When a neutral Cu vacancy in KCuO [I4/mmm] (36-atom cell, from the pure elements) is calculated with PET-OMat-S (machine-learned potential), the formation energy E_f is 1.1 eV.